atomic O adsorbed on amorphous Si3N4 with 4.3 F and 4.3 NH per nm², 0.86 adsorbates per nm² / r2SCAN+rVV10 (remark: not checked against measurements; one small patch, and a learned potential made the glass; the surface is metastable, as it has a lower form; a bond of the surface opens) / adsorption energy (negative if bound): -5.60 eV / adsorption energy (against half a free O2 molecule): -2.76 eV
AlCl₃ adsorbate on a clean amorphous Al₂O₃ substrate, adsorbed as the whole molecule, 0.90 per square nanometre / rev-vdW-DF2//r2SCAN+rVV10 (remark: not checked against measurements; partly dissociated, with a bond stretched by over 18%; one small patch, and a learned potential made the glass; counts from the monomer, though the vapour can be largely dimers; a bond of the surface opens) / adsorption energy (negative if bound): -3.30 eV